First-principles data

1. Al3PdCaSr2Ge2 (space group #38): DFT-PBEsol formation energy per atom -0.59 eV/atom
2. V9Te5Se3 (space group #1): DFT-PBEsol formation energy per atom -0.46 eV/atom
3. Ag3Pd2Pt (space group #164): PET-OMat-S (machine-learned potential) formation energy per atom -0.03 eV/atom
4. CdTiTeO6 (space group P312): DFT (r2SCAN) formation energy per atom -1.92 eV/atom
5. ZrTiAs2Te2 (space group Imm2): DFT (r2SCAN) (remark: doubtful: it includes the strain energy of another functional's geometry) formation energy per atom -0.87 eV/atom
6. Mo3Zn2O8 (space group #186): DFT (r2SCAN) (remark: doubtful: a label or description may not fit the structure that was computed) formation energy per atom -1.97 eV/atom
7. Zr4AsSeS4 (space group #8): SevenNet-0 (machine-learned potential) formation energy per atom -1.43 eV/atom
8. Sc3S4 (space group #65): LAK (remark: doubtful: it includes the strain energy of another functional's geometry) formation energy per atom -2.19 eV/atom
9. CdK2P2O7 (space group #15): SevenNet-l3i5+D3(BJ) (machine-learned potential) formation energy per atom -2.20 eV/atom
10. Sn2TaZrSe8 (space group #10): r2SCAN+D3(BJ) formation energy per atom -0.80 eV/atom
11. Pd2SrAsP3 (space group #44): DFT-PBEsol formation energy per atom -0.60 eV/atom
12. V3Zr3HfN7 (space group #160): r2SCAN+rVV10+SOC (remark: doubtful: it includes the strain energy of another functional's geometry) formation energy per atom -1.61 eV/atom
13. IrAsTe (space group #29): MACE-MPA-0 (machine-learned potential) formation energy per atom -0.44 eV/atom
14. Ni2PdPtSi2Ge2 (space group #6): DFT (r2SCAN) formation energy per atom -0.44 eV/atom
15. Mg5Se3STe (space group #8): PET-OMAD-S (machine-learned potential) formation energy per atom -1.19 eV/atom
16. SnMgCs2Te4 (space group #121): DFT-PBEsol formation energy per atom -0.75 eV/atom
17. Al2Fe3B2 (space group #65): SevenNet-0 (machine-learned potential) formation energy per atom -0.47 eV/atom
18. MgY2Cd4 (space group C2/m): PET-MAD-S 1.6 (machine-learned potential) formation energy per atom -0.32 eV/atom
19. Y2Pd5Ge2 (space group P4/mmm): DFT (r2SCAN) formation energy per atom -0.89 eV/atom
20. Cs3Cl2Br (space group P-3m1): PET-OMat-S+D3(BJ) (machine-learned potential) formation energy per atom -2.16 eV/atom
21. AgNbHf (space group #129): DFT-PBEsol formation energy per atom -0.10 eV/atom
22. HfAs (space group #63): hybrid DFT (HSE06) (remark: doubtful: it includes the strain energy of another functional's geometry) formation energy per atom -1.10 eV/atom
23. Al5NiPt4 (space group #65): PET-OMat-S (machine-learned potential) formation energy per atom -0.88 eV/atom
24. RhWTi2 (space group #123): PET-OMat-S (machine-learned potential) formation energy per atom -0.45 eV/atom